Crystal, Space group, Functional, Result
CaAuCsTe2, Cmme, DFT (PBEsol), mean electronic relative permittivity 5.528; long-wavelength refractive index (mean over directions) 2.351
SnCd4S5, I4/mmm, DFT (LDA), volume 19.9 Å³/atom